First-principles data

Formula & Symmetry & System & Functional & Remark & Result \\
\hline
CuGaW2O8 & P2 & P substituting for O (site 4 of 4), 1 in 16 & DFT-PBEsol & - & lattice constant a 4.745 Å; lattice constant b 6.732 Å; lattice constant c 4.814 Å; mean distance from the doped site to its 3 nearest neighbours 2.277 Å; change in volume per atom 19.97 % \\
TiPt3 & - & (111) film, about 9 Å thick, with Ir for the outermost Pt & vdW-DF-cx & - & work function 5.12 eV \\
ordered Hf0.5Ti0.5O2 & No. 4 & (100)-oriented surface, film 14.6 angstroms in thickness & AM05 & doubtful: it includes the strain energy of another functional's geometry & surface energy 1.36 J/m² \\
Hf2TiCN2 & P-3m1 & (10-10) surface, 5.5 Å film & MS2 & - & work function 3.78 eV \\